Computed values

r2SCAN run on reduced-density amorphous InGaZnO4 (ρ = 5.53 g cm⁻³), O atom (bonded to 3 In; 2.91 Å from the defect) at an O vacancy holding one H (charge +1; as H on metal; the missing O was bonded to 3 In and 1 Ga; nearest metals Ga at 1.9 Å, In at 2.2 Å, In at 2.4 Å, In at 2.6 Å and Zn at 3.3 Å) (remark: such values missed their lab check; a learned potential made the glass; includes a lasting rearrangement of the glass) finished: C_Q (e²qQ/h) of ¹⁷O = 5.14 MHz, EFG asymmetry parameter η = 0.73